Relaxed structures from a DFT study of interstitial N at the coherent twin boundary on (111) in Ag (Fm-3m)

They can include metastable forms, forms that only their symmetry keeps from distorting, and reference structures, such as a clean host or a free molecule. Many lattices were held, and may come from another functional. Learned potentials proposed many of the starting structures, and made any amorphous part.

A periodic cell with the fault and a point defect at one site (168 Ag and 1 N atoms), relaxed in r2SCAN:
169
Lattice="8.7106 -5.0291 0 0 10.0582 0 0 0 33.2291" pbc="T T T"
Ag 5.808 -3.353 2.325
Ag 8.699 -3.35 2.319
Ag 4.36 -0.851 2.319
Ag 7.261 -0.839 2.331
Ag 2.905 1.676 2.315
Ag 5.821 1.679 2.319
Ag 1.444 4.2 2.319
Ag 4.366 4.2 2.319
Ag 7.26 4.19 2.331
Ag 0.001 6.705 2.325
Ag 2.905 6.705 2.331
Ag 1.45 9.207 2.319
Ag 1.367 0.788 4.636
Ag 4.443 0.788 4.636
Ag 2.905 3.452 4.636
Ag 5.82 -1.689 4.71
Ag 8.704 -1.672 4.712
Ag 7.277 0.834 4.71
Ag 8.701 3.34 4.71
Ag 5.817 3.357 4.712
Ag 1.448 5.883 4.71
Ag 4.362 5.883 4.71
Ag 7.244 5.863 4.71
Ag 2.905 8.372 4.712
N 2.905 1.676 5.959
Ag 7.235 -2.506 7.104
Ag 5.812 -0.002 7.106
Ag 8.691 0.017 7.104
Ag 7.286 2.523 7.104
Ag 2.905 5.033 7.106
Ag 5.829 5.046 7.104
Ag 8.709 5.027 7.106
Ag 1.448 7.516 7.104
Ag 4.361 7.516 7.104
Ag 2.905 -0.126 7.207
Ag 1.344 2.577 7.207
Ag 4.466 2.577 7.207
Ag 7.271 -4.18 9.487
Ag 5.794 -1.673 9.487
Ag 8.689 -1.663 9.51
Ag 1.449 0.835 9.519
Ag 4.361 0.835 9.519
Ag 7.25 0.849 9.487
Ag 2.905 3.357 9.519
Ag 5.832 3.366 9.51
Ag 1.449 5.852 9.487
Ag 4.361 5.852 9.487
Ag 0.016 8.385 9.487
Ag 2.905 8.354 9.51
Ag 5.808 -3.353 11.85
Ag 8.71 -3.349 11.874
Ag 4.354 -0.843 11.874
Ag 7.253 -0.834 11.859
Ag 2.905 1.676 11.878
Ag 5.811 1.68 11.874
Ag 1.448 4.19 11.874
Ag 4.362 4.19 11.874
Ag 7.268 4.195 11.859
Ag 0.001 6.705 11.85
Ag 2.905 6.696 11.859
Ag 1.456 9.215 11.874
Ag 7.257 -2.514 14.231
Ag 0.002 0 14.235
Ag 2.905 -0.001 14.241
Ag 5.808 0 14.235
Ag 8.709 0.002 14.231
Ag 1.453 2.514 14.241
Ag 4.357 2.514 14.241
Ag 7.264 2.515 14.231
Ag 2.905 5.028 14.235
Ag 5.811 5.031 14.231
Ag 1.453 7.54 14.231
Ag 4.357 7.54 14.231
Ag 7.261 -4.19 16.601
Ag 2.905 -1.678 16.601
Ag 5.807 -1.677 16.601
Ag 1.453 0.838 16.605
Ag 4.357 0.838 16.605
Ag 7.26 0.839 16.601
Ag 0 3.353 16.601
Ag 2.905 3.353 16.605
Ag 5.81 3.353 16.601
Ag 1.452 5.866 16.601
Ag 4.358 5.866 16.601
Ag 0.003 8.381 16.601
Ag 5.808 -3.353 18.969
Ag 1.454 -0.839 18.971
Ag 4.356 -0.839 18.971
Ag 7.259 -0.838 18.97
Ag 0.002 1.677 18.971
Ag 2.905 1.676 18.972
Ag 5.808 1.677 18.971
Ag 1.452 4.19 18.971
Ag 4.358 4.19 18.971
Ag 7.261 4.191 18.97
Ag 0.001 6.705 18.969
Ag 2.905 6.704 18.97
Ag 4.357 -2.515 21.338
Ag 7.26 -2.515 21.338
Ag 0.003 0 21.338
Ag 2.905 0 21.338
Ag 5.807 0 21.338
Ag 1.454 2.514 21.338
Ag 4.356 2.514 21.338
Ag 7.261 2.514 21.338
Ag 0.001 5.029 21.338
Ag 2.905 5.027 21.338
Ag 5.809 5.029 21.338
Ag 1.453 7.543 21.338
Ag 7.261 -4.191 23.711
Ag 2.905 -1.675 23.71
Ag 5.808 -1.677 23.711
Ag 1.454 0.838 23.711
Ag 4.356 0.838 23.711
Ag 7.26 0.838 23.711
Ag 0.003 3.351 23.71
Ag 2.905 3.352 23.711
Ag 5.807 3.351 23.71
Ag 1.453 5.866 23.711
Ag 4.357 5.866 23.711
Ag 0.002 8.381 23.711
Ag 4.356 -2.515 26.083
Ag 7.26 -2.515 26.083
Ag 0.002 0 26.082
Ag 2.905 0 26.08
Ag 5.808 0 26.082
Ag 1.454 2.514 26.08
Ag 4.356 2.514 26.08
Ag 7.26 2.515 26.083
Ag 0.001 5.028 26.083
Ag 2.905 5.028 26.082
Ag 5.809 5.028 26.083
Ag 1.454 7.543 26.083
Ag 5.808 -3.353 28.449
Ag 1.454 -0.838 28.45
Ag 4.356 -0.838 28.45
Ag 0.002 1.677 28.45
Ag 2.905 1.676 28.448
Ag 5.807 1.677 28.45
Ag 1.453 4.189 28.45
Ag 4.357 4.189 28.45
Ag 0.001 6.705 28.449
Ag 7.259 -0.838 28.452
Ag 7.261 4.191 28.452
Ag 2.905 6.704 28.452
Ag 7.261 -4.19 30.819
Ag 2.905 -1.678 30.819
Ag 5.807 -1.677 30.819
Ag 1.454 0.838 30.818
Ag 4.356 0.838 30.818
Ag 7.26 0.839 30.819
Ag 0 3.353 30.819
Ag 2.905 3.351 30.818
Ag 5.809 3.353 30.819
Ag 1.452 5.865 30.819
Ag 4.358 5.865 30.819
Ag 0.003 8.381 30.819
Ag 7.257 -2.511 33.187
Ag 0.001 -0.001 33.185
Ag 2.905 -0.003 33.185
Ag 5.809 -0.001 33.185
Ag 8.707 0 33.187
Ag 1.451 2.515 33.185
Ag 4.359 2.515 33.185
Ag 7.264 2.518 33.187
Ag 2.905 5.029 33.185
Ag 5.813 5.03 33.187
Ag 1.455 7.538 33.187
Ag 4.355 7.538 33.187

A periodic cell with the fault and a point defect at one site (168 Ag and 1 N atoms), relaxed in r2SCAN:
169
Lattice="8.7106 -5.0291 0 0 10.0582 0 0 0 33.2291" pbc="T T T"
Ag 5.81 -3.351 2.326
Ag 4.36 -0.84 2.334
Ag 7.26 -0.841 2.326
Ag 5.806 1.678 2.326
Ag 1.453 4.195 2.334
Ag 4.357 4.188 2.326
Ag 7.257 4.189 2.334
Ag 0.003 6.706 2.326
Ag 2.902 6.706 2.326
Ag 1.453 -0.825 2.37
Ag 0.013 1.669 2.37
Ag 2.893 1.669 2.37
Ag 5.818 -1.682 4.705
Ag 8.7 -1.652 4.697
Ag 4.383 0.836 4.697
Ag 7.26 0.838 4.684
Ag 5.798 3.347 4.705
Ag 8.697 3.331 4.697
Ag 2.916 3.377 4.697
Ag 1.453 5.879 4.705
Ag 4.356 5.867 4.684
Ag 7.233 5.865 4.697
Ag 2.92 8.36 4.697
Ag 1.453 0.838 4.793
Ag 7.304 -2.54 7.103
Ag 3.248 -0.198 7.103
Ag 5.932 -0.067 7.103
Ag 8.708 0.141 7.103
N 1.453 0.838 7.103
Ag 7.14 2.441 7.103
Ag 4.312 2.489 7.103
Ag 1.453 2.911 7.103
Ag 8.368 4.831 7.103
Ag 5.684 4.962 7.103
Ag 2.908 5.17 7.103
Ag 4.476 7.47 7.103
Ag 1.453 7.595 7.103
Ag 1.453 0.838 9.413
Ag 5.818 -1.682 9.501
Ag 8.7 -1.652 9.509
Ag 4.383 0.836 9.509
Ag 7.26 0.838 9.522
Ag 5.798 3.347 9.501
Ag 8.697 3.331 9.509
Ag 2.916 3.377 9.509
Ag 1.453 5.879 9.501
Ag 4.356 5.867 9.522
Ag 7.233 5.865 9.509
Ag 2.92 8.36 9.509
Ag 1.453 -0.825 11.836
Ag 0.013 1.669 11.836
Ag 2.893 1.669 11.836
Ag 5.81 -3.351 11.879
Ag 4.36 -0.84 11.872
Ag 7.26 -0.841 11.879
Ag 5.806 1.678 11.879
Ag 1.453 4.195 11.872
Ag 4.357 4.188 11.879
Ag 7.257 4.189 11.872
Ag 0.003 6.706 11.879
Ag 2.902 6.706 11.879
Ag 4.358 -2.513 14.24
Ag 7.268 -2.519 14.232
Ag 0.004 0.002 14.228
Ag 2.901 0.002 14.228
Ag 5.807 -0.002 14.24
Ag 1.453 2.511 14.228
Ag 4.348 2.51 14.232
Ag 7.259 2.517 14.24
Ag 0.003 5.029 14.24
Ag 2.902 5.029 14.24
Ag 5.809 5.027 14.24
Ag 1.453 7.553 14.232
Ag 7.262 -4.192 16.604
Ag 2.904 -1.675 16.604
Ag 5.81 -1.678 16.605
Ag 1.453 0.838 16.603
Ag 4.354 0.838 16.604
Ag 7.26 0.838 16.604
Ag 0.002 3.351 16.604
Ag 2.903 3.351 16.604
Ag 5.806 3.351 16.605
Ag 1.453 5.869 16.605
Ag 4.356 5.867 16.604
Ag 0.001 8.384 16.604
Ag 5.807 -3.353 18.974
Ag 1.453 -0.838 18.974
Ag 4.355 -0.837 18.974
Ag 7.26 -0.837 18.974
Ag 0.001 1.676 18.974
Ag 2.904 1.676 18.974
Ag 5.809 1.676 18.974
Ag 1.453 4.189 18.974
Ag 4.356 4.192 18.974
Ag 7.261 4.192 18.974
Ag 0 6.705 18.974
Ag 2.906 6.705 18.974
Ag 4.355 -2.515 21.343
Ag 7.262 -2.516 21.342
Ag 0.001 0 21.344
Ag 2.905 0 21.344
Ag 5.808 0.001 21.343
Ag 1.453 2.515 21.344
Ag 4.354 2.513 21.342
Ag 7.261 2.514 21.343
Ag 0 5.028 21.343
Ag 2.906 5.028 21.343
Ag 5.808 5.03 21.343
Ag 1.453 7.546 21.342
Ag 7.26 -4.191 23.717
Ag 2.905 -1.676 23.717
Ag 5.809 -1.677 23.717
Ag 1.453 0.838 23.717
Ag 4.356 0.838 23.717
Ag 7.26 0.838 23.717
Ag 0.001 3.353 23.717
Ag 2.904 3.353 23.717
Ag 5.807 3.352 23.717
Ag 1.453 5.868 23.717
Ag 4.356 5.867 23.717
Ag 0.001 8.382 23.717
Ag 4.355 -2.515 26.092
Ag 7.262 -2.516 26.093
Ag 0.001 0 26.09
Ag 2.905 0 26.09
Ag 5.808 0.001 26.092
Ag 1.453 2.515 26.09
Ag 4.354 2.513 26.093
Ag 7.261 2.514 26.092
Ag 0 5.028 26.092
Ag 2.906 5.028 26.092
Ag 5.808 5.03 26.092
Ag 1.453 7.546 26.093
Ag 5.807 -3.353 28.46
Ag 1.453 -0.838 28.46
Ag 4.355 -0.837 28.46
Ag 7.26 -0.837 28.46
Ag 0.001 1.676 28.46
Ag 2.904 1.676 28.46
Ag 5.809 1.676 28.46
Ag 1.453 4.189 28.46
Ag 4.356 4.192 28.46
Ag 7.261 4.192 28.46
Ag 0 6.705 28.46
Ag 2.906 6.705 28.46
Ag 7.262 -4.192 30.831
Ag 2.904 -1.675 30.831
Ag 5.81 -1.678 30.829
Ag 1.453 0.838 30.831
Ag 4.354 0.838 30.831
Ag 7.26 0.838 30.831
Ag 0.002 3.351 30.831
Ag 2.903 3.351 30.831
Ag 5.806 3.351 30.829
Ag 1.453 5.869 30.829
Ag 4.356 5.867 30.831
Ag 0.001 8.384 30.831
Ag 4.358 -2.513 33.194
Ag 7.268 -2.519 33.203
Ag 0.004 0.002 33.207
Ag 2.901 0.002 33.207
Ag 5.807 -0.002 33.194
Ag 1.453 2.511 33.207
Ag 4.348 2.51 33.203
Ag 7.259 2.517 33.194
Ag 0.003 5.029 33.194
Ag 2.902 5.029 33.194
Ag 5.809 5.027 33.194
Ag 1.453 7.553 33.203

A periodic cell with the fault and a point defect at one site (168 Ag and 1 N atoms), relaxed in r2SCAN:
169
Lattice="8.7106 -5.0291 0 0 10.0582 0 0 0 33.2291" pbc="T T T"
Ag 5.827 -3.333 2.328
Ag 4.33 -0.834 2.328
Ag 7.208 -0.809 2.274
Ag 8.703 1.649 2.328
Ag -0.001 1.674 2.299
Ag 2.909 1.674 2.299
Ag 5.791 1.697 2.328
Ag 1.454 4.193 2.299
Ag 4.41 4.22 2.274
Ag 7.288 4.195 2.328
Ag 2.915 6.678 2.328
Ag 1.454 9.158 2.274
Ag 8.504 -1.557 4.599
Ag 1.454 0.596 4.599
Ag 3.114 3.472 4.599
Ag 7.28 -4.181 4.712
Ag 5.749 -1.647 4.714
Ag 4.339 0.848 4.712
Ag 7.205 0.874 4.714
Ag 8.709 3.284 4.714
Ag 5.87 3.382 4.714
Ag 1.454 5.845 4.712
Ag 4.414 5.904 4.714
Ag 2.91 8.313 4.714
N 1.454 2.514 5.403
Ag 4.357 -2.516 7.112
Ag 7.247 -2.498 7.118
Ag 2.898 -0.021 7.118
Ag 5.788 0.011 7.103
Ag 8.691 0.002 7.118
Ag 4.371 2.531 7.118
Ag 7.261 2.514 7.112
Ag 2.927 5.032 7.118
Ag 5.83 5.04 7.103
Ag 1.454 7.519 7.103
Ag 0.01 10.037 7.118
Ag 1.454 2.514 7.465
Ag 7.28 -4.181 9.484
Ag 5.798 -1.664 9.494
Ag 4.339 0.848 9.484
Ag 7.244 0.841 9.494
Ag 5.821 3.365 9.494
Ag 1.454 5.845 9.484
Ag 4.374 5.87 9.494
Ag 0.008 8.365 9.494
Ag 2.9 8.365 9.494
Ag 8.673 -1.654 9.59
Ag 1.454 0.791 9.59
Ag 2.946 3.375 9.59
Ag 8.708 -3.357 11.907
Ag 5.817 -3.348 11.86
Ag 4.349 -0.835 11.86
Ag 7.24 -0.827 11.895
Ag 2.911 1.673 11.907
Ag 5.802 1.681 11.86
Ag 1.454 4.196 11.907
Ag 4.378 4.202 11.895
Ag 7.27 4.194 11.86
Ag 0.001 6.695 11.86
Ag 2.907 6.695 11.86
Ag 1.454 9.195 11.895
Ag 4.357 -2.516 14.227
Ag 5.799 0.005 14.243
Ag 7.261 2.514 14.227
Ag 5.819 5.034 14.243
Ag 1.454 7.531 14.243
Ag 7.257 -2.512 14.251
Ag 2.904 -0.007 14.251
Ag 8.707 0.001 14.251
Ag 1.454 2.514 14.261
Ag 4.362 2.518 14.251
Ag 2.911 5.03 14.251
Ag 0.004 10.052 14.251
Ag 7.264 -4.19 16.613
Ag 5.805 -1.676 16.607
Ag 1.454 0.836 16.616
Ag 4.354 0.839 16.613
Ag 7.258 0.84 16.607
Ag 0.001 3.353 16.616
Ag 2.907 3.353 16.616
Ag 5.813 3.353 16.607
Ag 1.454 5.863 16.613
Ag 4.36 5.869 16.607
Ag 0.001 8.377 16.607
Ag 2.907 8.377 16.607
Ag 5.81 -3.352 18.974
Ag 1.454 -0.84 18.975
Ag 4.356 -0.839 18.974
Ag 7.261 -0.839 18.975
Ag 0.002 1.675 18.981
Ag 2.906 1.675 18.981
Ag 5.809 1.677 18.974
Ag 1.454 4.19 18.981
Ag 4.358 4.19 18.975
Ag 7.263 4.19 18.974
Ag 0.001 6.703 18.974
Ag 2.907 6.703 18.974
Ag 4.357 -2.516 21.338
Ag 7.261 -2.514 21.34
Ag 0.003 -0.001 21.34
Ag 2.905 -0.001 21.34
Ag 5.807 0 21.342
Ag 1.454 2.514 21.342
Ag 4.357 2.515 21.34
Ag 7.261 2.514 21.338
Ag 0.001 5.027 21.34
Ag 2.907 5.027 21.34
Ag 5.811 5.029 21.342
Ag 1.454 7.54 21.342
Ag 7.264 -4.19 23.711
Ag 2.908 -1.677 23.71
Ag 5.808 -1.679 23.71
Ag 1.454 0.837 23.71
Ag 4.355 0.839 23.711
Ag 7.262 0.839 23.71
Ag 5.81 3.35 23.71
Ag 0.002 3.352 23.71
Ag 2.906 3.352 23.71
Ag 1.454 5.863 23.711
Ag 4.356 5.868 23.71
Ag 0 8.381 23.71
Ag 4.357 -2.516 26.082
Ag 7.26 -2.514 26.079
Ag 0.003 -0.002 26.079
Ag 2.905 -0.002 26.079
Ag 5.808 0 26.078
Ag 1.454 2.514 26.075
Ag 4.358 2.515 26.079
Ag 7.261 2.514 26.082
Ag 0.001 5.028 26.079
Ag 2.907 5.028 26.079
Ag 5.81 5.029 26.078
Ag 1.454 7.542 26.078
Ag 5.81 -3.353 28.446
Ag 1.454 -0.84 28.445
Ag 4.356 -0.839 28.446
Ag 7.26 -0.839 28.445
Ag 0.003 1.676 28.439
Ag 2.905 1.676 28.439
Ag 5.809 1.676 28.446
Ag 1.454 4.189 28.439
Ag 4.358 4.19 28.445
Ag 7.262 4.19 28.446
Ag 0.002 6.703 28.446
Ag 2.906 6.703 28.446
Ag 7.265 -4.19 30.807
Ag 5.807 -1.677 30.813
Ag 1.454 0.838 30.805
Ag 4.354 0.839 30.807
Ag 7.26 0.839 30.813
Ag 0.003 3.351 30.805
Ag 2.905 3.351 30.805
Ag 5.811 3.352 30.813
Ag 1.454 5.862 30.807
Ag 4.359 5.868 30.813
Ag 0.001 8.379 30.813
Ag 2.907 8.379 30.813
Ag 4.357 -2.516 33.192
Ag 7.26 -2.51 33.169
Ag 0.006 -0.004 33.169
Ag 2.901 -0.004 33.169
Ag 5.793 0.008 33.171
Ag 8.708 -0.003 33.169
Ag 1.454 2.514 33.174
Ag 4.358 2.519 33.169
Ag 7.261 2.514 33.192
Ag 2.911 5.026 33.169
Ag 5.826 5.038 33.171
Ag 1.454 7.524 33.171

A periodic cell with the fault and a point defect at one site (168 Ag and 1 N atoms), relaxed in r2SCAN:
169
Lattice="8.7106 -5.0291 0 0 10.0582 0 0 0 33.2291" pbc="T T T"
Ag 5.799 -3.348 2.343
Ag 1.551 -0.895 2.256
Ag 4.376 -0.843 2.343
Ag 7.254 -0.819 2.343
Ag 2.914 1.681 2.343
Ag 5.794 1.661 2.343
Ag 0.001 1.789 2.256
Ag 7.162 4.134 2.256
Ag 1.459 4.21 2.343
Ag 4.337 4.186 2.343
Ag 0.001 6.695 2.343
Ag 2.919 6.691 2.343
N 0.001 0 3.538
Ag 2.912 -1.681 4.735
Ag 5.793 -1.662 4.737
Ag 4.377 0.844 4.737
Ag 7.255 0.817 4.737
Ag 5.801 3.348 4.735
Ag 0.001 3.361 4.735
Ag 2.92 3.368 4.737
Ag 1.458 5.846 4.737
Ag 4.336 5.873 4.737
Ag 7.163 -4.135 4.821
Ag 1.55 0.894 4.821
Ag 0.001 8.269 4.821
Ag 4.356 -2.514 7.121
Ag 7.256 -2.5 7.136
Ag 0.001 0 7.139
Ag 2.92 -0.004 7.136
Ag 5.808 0 7.128
Ag 1.457 2.529 7.136
Ag 4.357 2.515 7.121
Ag 7.249 2.503 7.136
Ag 0.001 5.028 7.121
Ag 2.905 5.029 7.128
Ag 5.793 5.025 7.136
Ag 1.464 7.532 7.136
Ag 7.259 -4.19 9.496
Ag 2.906 -1.677 9.5
Ag 5.803 -1.676 9.502
Ag 1.454 0.839 9.496
Ag 4.36 0.842 9.502
Ag 7.262 0.833 9.502
Ag 0.001 3.354 9.5
Ag 2.91 3.353 9.502
Ag 5.807 3.352 9.5
Ag 1.451 5.862 9.502
Ag 4.353 5.871 9.502
Ag 0.001 8.38 9.496
Ag 5.809 -3.353 11.867
Ag 1.452 -0.838 11.864
Ag 4.355 -0.837 11.869
Ag 7.259 -0.84 11.869
Ag 0.001 1.675 11.864
Ag 2.904 1.676 11.867
Ag 5.81 1.676 11.869
Ag 1.453 4.189 11.869
Ag 4.357 4.192 11.869
Ag 7.261 4.191 11.864
Ag 0.001 6.706 11.867
Ag 2.903 6.706 11.869
Ag 4.357 -2.515 14.234
Ag 7.261 -2.516 14.235
Ag 0.001 0 14.237
Ag 2.903 -0.001 14.235
Ag 5.808 0 14.235
Ag 1.451 2.513 14.235
Ag 4.356 2.514 14.234
Ag 7.261 2.516 14.235
Ag 0.001 5.03 14.234
Ag 2.905 5.029 14.235
Ag 5.81 5.028 14.235
Ag 1.452 7.545 14.235
Ag 7.26 -4.191 16.605
Ag 2.905 -1.677 16.603
Ag 5.809 -1.677 16.601
Ag 1.453 0.838 16.605
Ag 4.356 0.837 16.601
Ag 7.26 0.839 16.601
Ag 0.001 3.353 16.603
Ag 2.904 3.352 16.601
Ag 5.808 3.352 16.603
Ag 1.453 5.868 16.601
Ag 4.357 5.867 16.601
Ag 0.001 8.382 16.605
Ag 5.809 -3.354 18.971
Ag 1.453 -0.839 18.969
Ag 4.357 -0.838 18.971
Ag 7.259 -0.838 18.971
Ag 0.001 1.677 18.969
Ag 2.904 1.676 18.971
Ag 5.809 1.675 18.971
Ag 1.454 4.191 18.971
Ag 4.356 4.192 18.971
Ag 7.26 4.19 18.969
Ag 0.001 6.706 18.971
Ag 2.904 6.705 18.971
Ag 4.357 -2.515 21.339
Ag 7.261 -2.515 21.337
Ag 0.001 0 21.336
Ag 2.904 -0.001 21.337
Ag 5.808 0 21.341
Ag 1.452 2.514 21.337
Ag 4.356 2.514 21.339
Ag 7.26 2.515 21.337
Ag 0.001 5.029 21.339
Ag 2.905 5.029 21.341
Ag 5.809 5.028 21.337
Ag 1.453 7.544 21.337
Ag 7.26 -4.191 23.706
Ag 2.903 -1.676 23.71
Ag 5.808 -1.677 23.711
Ag 1.452 0.838 23.706
Ag 4.356 0.838 23.711
Ag 7.26 0.838 23.711
Ag 0.001 3.351 23.71
Ag 2.905 3.352 23.711
Ag 5.809 3.353 23.71
Ag 1.452 5.867 23.711
Ag 4.357 5.867 23.711
Ag 0.001 8.382 23.706
Ag 4.355 -2.514 26.083
Ag 7.26 -2.517 26.081
Ag 0.001 0 26.076
Ag 2.903 0.001 26.081
Ag 5.808 0 26.081
Ag 1.453 2.513 26.081
Ag 4.358 2.515 26.083
Ag 7.262 2.515 26.081
Ag 0.001 5.027 26.083
Ag 2.905 5.029 26.081
Ag 5.81 5.03 26.081
Ag 1.451 7.544 26.081
Ag 5.807 -3.352 28.449
Ag 1.451 -0.838 28.446
Ag 4.355 -0.836 28.448
Ag 7.259 -0.84 28.448
Ag 0.001 1.675 28.446
Ag 2.906 1.677 28.449
Ag 5.811 1.676 28.448
Ag 1.454 4.189 28.448
Ag 4.357 4.193 28.448
Ag 7.261 4.192 28.446
Ag 0.001 6.703 28.449
Ag 2.902 6.705 28.448
Ag 7.258 -4.19 30.813
Ag 2.905 -1.677 30.813
Ag 5.802 -1.675 30.817
Ag 1.455 0.839 30.813
Ag 4.361 0.843 30.817
Ag 7.262 0.832 30.817
Ag 0.001 3.353 30.813
Ag 2.911 3.354 30.817
Ag 5.808 3.352 30.813
Ag 1.451 5.861 30.817
Ag 4.352 5.872 30.817
Ag 0.001 8.379 30.813
Ag 4.355 -2.514 33.191
Ag 7.248 -2.504 33.174
Ag 0.001 0 33.169
Ag 2.92 0.005 33.174
Ag 5.808 0 33.185
Ag 1.465 2.525 33.174
Ag 4.358 2.515 33.191
Ag 7.257 2.499 33.174
Ag 0.001 5.027 33.191
Ag 2.905 5.029 33.185
Ag 5.793 5.034 33.174
Ag 1.456 7.528 33.174

A periodic cell with the fault and a point defect at one site (168 Ag and 1 N atoms), relaxed in r2SCAN:
169
Lattice="8.7106 -5.0291 0 0 10.0582 0 0 0 33.2291" pbc="T T T"
Ag 5.807 -3.353 2.345
Ag 1.452 -0.838 2.343
Ag 4.354 -0.838 2.343
Ag 7.258 -0.838 2.343
Ag 0.001 1.677 2.343
Ag 2.903 1.677 2.346
Ag 5.806 1.677 2.343
Ag 1.451 4.19 2.343
Ag 4.355 4.19 2.343
Ag 7.259 4.192 2.343
Ag 0 6.706 2.345
Ag 2.903 6.705 2.343
Ag 7.259 -4.191 4.712
Ag 2.903 -1.676 4.712
Ag 5.807 -1.676 4.712
Ag 1.451 0.838 4.713
Ag 4.355 0.838 4.713
Ag 7.258 0.839 4.712
Ag 0 3.353 4.712
Ag 2.903 3.353 4.713
Ag 5.806 3.353 4.712
Ag 1.451 5.867 4.712
Ag 4.355 5.867 4.712
Ag 0 8.382 4.712
Ag 8.71 -5.029 7.085
Ag 4.356 -2.513 7.083
Ag 7.259 -2.516 7.083
Ag 2.903 0.001 7.083
Ag 5.808 0 7.085
Ag 1.453 2.514 7.083
Ag 4.354 2.514 7.083
Ag 7.258 2.513 7.083
Ag 0.002 5.03 7.083
Ag 2.903 5.03 7.085
Ag 5.805 5.03 7.083
Ag 1.45 7.545 7.083
Ag 2.903 -1.677 9.452
Ag 5.813 -1.678 9.455
Ag 1.449 0.837 9.453
Ag 4.357 0.837 9.453
Ag 7.263 0.833 9.455
Ag -0.001 3.353 9.452
Ag 2.903 3.355 9.453
Ag 5.807 3.353 9.452
Ag 8.704 3.351 9.455
Ag 1.454 5.874 9.455
Ag 4.353 5.874 9.455
Ag 7.254 5.862 9.455
Ag 5.807 -3.353 11.823
Ag 8.695 -3.357 11.813
Ag 4.367 -0.849 11.813
Ag 7.259 -0.838 11.831
Ag 2.903 1.677 11.811
Ag 5.822 1.672 11.813
Ag 1.448 4.207 11.813
Ag 4.359 4.207 11.813
Ag 7.258 4.191 11.831
Ag 0 6.706 11.823
Ag 2.903 6.706 11.831
Ag 1.44 9.209 11.813
Ag 2.903 -0.113 14.126
Ag 1.354 2.571 14.126
Ag 4.453 2.571 14.126
Ag 7.238 -2.509 14.211
Ag 5.814 -0.004 14.212
Ag 8.695 0.015 14.211
Ag 7.279 2.52 14.211
Ag 2.903 5.038 14.212
Ag 5.822 5.044 14.211
Ag 8.703 5.025 14.212
Ag 1.446 7.523 14.211
Ag 4.36 7.523 14.211
N 2.903 1.677 15.408
Ag 5.822 -1.691 16.605
Ag 8.703 -1.672 16.603
Ag 7.279 0.833 16.605
Ag 8.695 3.338 16.605
Ag 5.814 3.357 16.603
Ag 1.446 5.888 16.605
Ag 4.36 5.888 16.605
Ag 7.238 5.862 16.605
Ag 2.903 8.373 16.603
Ag 1.354 0.782 16.69
Ag 4.453 0.782 16.69
Ag 2.903 3.466 16.69
Ag 5.807 -3.353 18.993
Ag 8.695 -3.348 19.003
Ag 4.359 -0.854 19.003
Ag 7.258 -0.838 18.984
Ag 2.903 1.677 19.005
Ag 5.822 1.681 19.003
Ag 1.44 4.202 19.003
Ag 4.367 4.202 19.003
Ag 7.259 4.192 18.984
Ag 0 6.706 18.993
Ag 2.903 6.705 18.984
Ag 1.448 9.205 19.003
Ag 7.254 -2.509 21.36
Ag -0.001 0 21.363
Ag 2.903 -0.002 21.362
Ag 5.807 0 21.363
Ag 8.704 0.002 21.36
Ag 1.449 2.516 21.362
Ag 4.357 2.516 21.362
Ag 7.263 2.52 21.36
Ag 2.903 5.03 21.363
Ag 5.813 5.031 21.36
Ag 1.454 7.537 21.36
Ag 4.353 7.537 21.36
Ag 7.259 -4.189 23.732
Ag 2.903 -1.677 23.731
Ag 5.805 -1.677 23.732
Ag 8.71 -1.676 23.731
Ag 1.453 0.839 23.732
Ag 4.354 0.839 23.732
Ag 7.258 0.84 23.732
Ag 2.903 3.352 23.732
Ag 5.808 3.353 23.731
Ag 1.45 5.866 23.732
Ag 4.356 5.866 23.732
Ag 0.002 8.382 23.732
Ag 4.355 -2.514 26.104
Ag 7.259 -2.515 26.104
Ag 0 0 26.103
Ag 2.903 0 26.103
Ag 5.806 0 26.103
Ag 1.451 2.515 26.103
Ag 4.355 2.515 26.103
Ag 7.258 2.515 26.104
Ag 0 5.029 26.104
Ag 2.903 5.029 26.103
Ag 5.807 5.029 26.104
Ag 1.451 7.544 26.104
Ag 5.807 -3.353 28.471
Ag 1.451 -0.837 28.472
Ag 4.355 -0.837 28.472
Ag 7.259 -0.838 28.472
Ag 0.001 1.676 28.472
Ag 2.903 1.677 28.469
Ag 5.806 1.676 28.472
Ag 1.452 4.191 28.472
Ag 4.354 4.191 28.472
Ag 7.258 4.191 28.472
Ag 0 6.706 28.471
Ag 2.903 6.707 28.472
Ag 7.258 -4.19 30.839
Ag 2.903 -1.673 30.84
Ag 5.807 -1.677 30.839
Ag 1.452 0.839 30.838
Ag 4.354 0.839 30.838
Ag 7.259 0.839 30.839
Ag 0.002 3.351 30.84
Ag 2.903 3.352 30.838
Ag 5.804 3.351 30.84
Ag 1.451 5.867 30.839
Ag 4.355 5.867 30.839
Ag 0 8.382 30.839
Ag 4.355 -2.514 33.206
Ag 7.258 -2.515 33.206
Ag 0.002 0.002 33.205
Ag 2.903 0.001 33.207
Ag 5.804 0.002 33.205
Ag 1.452 2.514 33.207
Ag 4.354 2.514 33.207
Ag 7.259 2.514 33.206
Ag 0 5.03 33.206
Ag 2.903 5.026 33.205
Ag 5.807 5.03 33.206
Ag 1.451 7.544 33.206
